DFT results

a free-standing (110) film of 4 cation layers cut from rutile (P42/mnm) TiO2, at -2% biaxial strain, bare | PBEsol on r2SCAN+rVV10 geometries (remark: not checked against measurements; these methods wrongly put other TiO2 phases below rutile) | energy relative to the bulk rutile (P42/mnm) phase without strain: 169.4 meV per cation | energy of the equally strained crystal that it was cut from relative to the bulk rutile (P42/mnm) phase without strain: 44.0 meV per cation